With rev-vdW-DF2, we obtain for monoclinic Bi3TeS3 (Cm) (remark: doubtful) an energy of mixing from Bi3Te4 and Bi3S4 in the R-3m structure of -6.563 meV/atom.
With r2SCAN+D3(BJ), we obtain for Bi6Te3S5 (Cm) (remark: doubtful: the cell and its end members may not have kept one structure) an energy of mixing from Bi3Te4 and Bi3S4 in the R-3m structure of 8.036 meV/atom.